DFT results

Q: What does r²SCAN give for K₂O₄PdZn₂ (space group Pbam, no. 55)?
A: The total magnetic moment per atom is 0.00 μ_B/atom.

Task: estimate the r²SCAN result for NiZn₂ (space group P3̄, no. 147).
Answer: total magnetic moment per atom 0.00 μ_B/atom

Q: What does PBE0 give for CaAlBO4 (space group Pnma)?
A: The total magnetic moment per atom is 0.00 μ_B/atom.

Task: estimate the r²SCAN result for NiSi2B29As31 (space group Cm).
Answer: total magnetic moment per atom 0.00 μ_B/atom

Task: estimate the r²SCAN result for CuMo₂O₈Sb (space group C2/c, no. 15).
Answer: total magnetic moment per atom 0.00 μ_B/atom

Task: estimate the rev-vdW-DF2 result for AgH₂O₄Sb (space group C2/m, no. 12).
Answer: total magnetic moment per atom 0.00 μ_B/atom

Task: estimate the HSE06 result for Bi₂CaS₄ (space group R3̄m, no. 166).
Answer: total magnetic moment per atom 0.00 μ_B/atom

Q: What does r2SCANh give for As₂₇CaGa₂₅Sn (space group R3m, no. 160)?
A: The total magnetic moment per atom is 0.00 μ_B/atom.